Q: What does r2SCAN+rVV10 give for orthorhombic beryllium oxide (No. 62)?
A: The formation energy is -2.97 eV/atom.
In the lab, BeO (P63mc) shows a formation enthalpy of -610.9 kJ/mol (298 K).